DFT results

Rb2CuTaS4 [Fddd, orthorhombic]
functional: r²SCAN+rVV10
mass density: 4.13 g/cc
energy above the convex hull of competing phases: 6 meV per atom
cohesive energy per atom: 4.57 eV/atom

K2PtP2 [Cmcm]
functional: r²SCAN
mass density: 4.21 g/cc
energy above the convex hull of competing phases: 20 meV per atom
cohesive energy per atom: 3.49 eV/atom

lithium nickel oxide [I4_1/amd, tetragonal]
functional: r²SCAN+U
mass density: 4.86 g/cc
energy above the convex hull of competing phases: 8 meV per atom
lab value: LiNiO2 (layered, R-3m): density 4.8 g/cm³ (theoretical (crystallographic) density)

Rb3Mo2I9 [R3m, rhombohedral]
functional: r²SCAN+rVV10
mass density: 4.80 g/cc
energy above the convex hull of competing phases: 12 meV per atom
cohesive energy per atom: 2.91 eV/atom

Li2TlPS4 [I-42m, tetragonal]
functional: r²SCAN+rVV10
mass density: 3.69 g/cc
energy above the convex hull of competing phases: 3 meV per atom
cohesive energy per atom: 3.57 eV/atom

ReOsSi4 [Cm]
functional: r²SCAN
mass density: 9.40 g/cc
cohesive energy per atom: 6.07 eV/atom
DOS(EF): 0.24 per eV per atom

ScBeP [P6_3/mmc, hexagonal]
functional: r²SCAN
mass density: 3.43 g/cc
energy above the convex hull of competing phases: 110 meV per atom
cohesive energy per atom: 4.76 eV/atom
DOS(EF): 0.20 per eV per atom

iron(II) oxide [Immm, orthorhombic]
functional: r²SCAN+U+rVV10
mass density: 5.90 g/cc
energy above the convex hull of competing phases: 22 meV per atom
lab value: FeO (wüstite, Fm-3m): density 5.7 g/cm³

ThPtAs [P6_3/mmc, hexagonal]
functional: GGA-PBE
mass density: 12.67 g/cc
energy above the convex hull of competing phases: 1 meV per atom
cohesive energy per atom: 6.12 eV/atom
DOS(EF): 0.82 per eV per atom

Ba2BeAs2 [Pnnm, orthorhombic]
functional: r²SCAN+rVV10
mass density: 4.43 g/cc
energy above the convex hull of competing phases: 69 meV per atom
cohesive energy per atom: 3.93 eV/atom

IrBe [Pm-3m, cubic]
functional: GGA-PBE
mass density: 15.23 g/cc
energy above the convex hull of competing phases: -254 meV per atom
cohesive energy per atom: 6.09 eV/atom
DOS(EF): 0.60 per eV per atom

LaCuAs [P63/mmc]
functional: GGA-PBE
mass density: 7.08 g/cc
energy above the convex hull of competing phases: 108 meV per atom
cohesive energy per atom: 4.51 eV/atom
DOS(EF): 0.94 per eV per atom

Ba2CuTaO6 [Fm-3m, cubic]
functional: GGA-PBE
mass density: 7.54 g/cc
energy above the convex hull of competing phases: 65 meV per atom
cohesive energy per atom: 5.73 eV/atom

Tl3CrF6 [Fm-3m, cubic]
functional: r²SCAN+U
mass density: 7.11 g/cc
energy above the convex hull of competing phases: 25 meV per atom

Ca2WPN5 [Cc, monoclinic]
functional: r²SCAN
mass density: 4.16 g/cc
cohesive energy per atom: 5.40 eV/atom

Tl3TaS4 [I-43m, cubic]
functional: rev-vdW-DF2
mass density: 6.72 g/cc
energy above the convex hull of competing phases: -36 meV per atom